formula	symmetry	theory	result
niobium molybdenum gallium carbide (Nb3MoGa2C2)	P3m1	DFT-r2SCAN	electrons per atom (filled shells, Nb 4d) 4.1; band centre from the Fermi level (filled shells, Nb 4d) -3.35 eV; electrons per atom (filled shells, Mo 4d) 5.1; band centre from the Fermi level (filled shells, Mo 4d) -3.47 eV; electrons per atom (filled shells, Ga 4s) 1.1; band centre from the Fermi level (filled shells, Ga 4s) -6.66 eV
MnPdAu2	I-4m2	DFT-r2SCAN	electrons per atom (filled shells, Mn 3d) 5.4; band centre from the Fermi level (filled shells, Mn 3d) -3.35 eV; electrons per atom (filled shells, Pd 4d) 9.5; band centre from the Fermi level (filled shells, Pd 4d) -2.69 eV; electrons per atom (filled shells, Au 5d) 9.7; band centre from the Fermi level (filled shells, Au 5d) -4.73 eV
CsUOBr4	C2/m	r2SCAN+rVV10	electrons per atom (filled shells, O 2p) 4.4; band centre from the valence band top (filled shells, O 2p) -3.70 eV; electrons per atom (filled shells, Br 4p) 5.3; band centre from the valence band top (filled shells, Br 4p) -1.69 eV
sodium thallium gallium iodide (Na2TlGa3I6)	C2/m	r2SCAN+rVV10	electrons per atom (filled shells, Tl 6s) 2.0; band centre from the valence band top (filled shells, Tl 6s) -4.56 eV; electrons per atom (filled shells, Tl 6p) 1.0; electrons per atom (filled shells, Ga 4s) 2.0; band centre from the valence band top (filled shells, Ga 4s) -3.73 eV; electrons per atom (filled shells, Ga 4p) 1.1
C8H12N12	P2_1/c	r2SCAN+rVV10	electrons per atom (filled shells, C 2p) 2.7; band centre from the valence band top (filled shells, C 2p) -4.41 eV; electrons per atom (filled shells, H 1s) 0.6; band centre from the valence band top (filled shells, H 1s) -4.17 eV; electrons per atom (filled shells, N 2p) 3.2; band centre from the valence band top (filled shells, N 2p) -4.09 eV
CrO(PO4)	Pnma	r2SCAN+U	electrons per atom (filled shells, Cr 3d) 3.9; band centre from the valence band top (filled shells, Cr 3d) -4.18 eV; electrons per atom (filled shells, P 3p) 1.0; band centre from the valence band top (filled shells, P 3p) -5.51 eV; electrons per atom (filled shells, O 2p) 4.8; band centre from the valence band top (filled shells, O 2p) -3.37 eV
magnesium ruthenium rhodium arsenide (Mg2RuRhAs2)	Ibam	DFT-r2SCAN	electrons per atom (filled shells, As 4p) 4.0; band centre from the Fermi level (filled shells, As 4p) -4.59 eV
BaAu11Al intermetallic	C2/m	DFT-r2SCAN	electrons per atom (filled shells, Ba 5p) 6.0; band centre from the Fermi level (filled shells, Ba 5p) -13.48 eV; electrons per atom (filled shells, Au 5d) 9.8; band centre from the Fermi level (filled shells, Au 5d) -4.42 eV; electrons per atom (filled shells, Al 3p) 2.6; band centre from the Fermi level (filled shells, Al 3p) -4.22 eV
palladium gold arsenide (Pd7AuAs2)	I4/mmm	DFT-r2SCAN	electrons per atom (filled shells, Pd 4d) 9.2; band centre from the Fermi level (filled shells, Pd 4d) -3.03 eV; electrons per atom (filled shells, Au 5d) 9.7; band centre from the Fermi level (filled shells, Au 5d) -3.92 eV; electrons per atom (filled shells, As 4s) 1.6; band centre from the Fermi level (filled shells, As 4s) -12.40 eV
DyMgAg	P-62m	DFT-r2SCAN	electrons per atom (filled shells, Dy 5d) 2.3; band centre from the Fermi level (filled shells, Dy 5d) -1.62 eV; electrons per atom (filled shells, Ag 4d) 9.8; band centre from the Fermi level (filled shells, Ag 4d) -5.41 eV
manganese nickel germanide (Mn3Ni4Ge4)	Immm	DFT-r2SCAN	electrons per atom (filled shells, Mn 3d) 5.6; band centre from the Fermi level (filled shells, Mn 3d) -3.25 eV; electrons per atom (filled shells, Ni 3d) 8.9; band centre from the Fermi level (filled shells, Ni 3d) -2.38 eV; electrons per atom (filled shells, Ge 4s) 1.5; band centre from the Fermi level (filled shells, Ge 4s) -9.59 eV
RbAlMo2O8	P-3m1	DFT-r2SCAN	electrons per atom (filled shells, Rb 4p) 6.0; band centre from the valence band top (filled shells, Rb 4p) -8.06 eV; electrons per atom (filled shells, Al 3p) 0.6; band centre from the valence band top (filled shells, Al 3p) -4.40 eV; electrons per atom (filled shells, Mo 4d) 3.4; band centre from the valence band top (filled shells, Mo 4d) -3.68 eV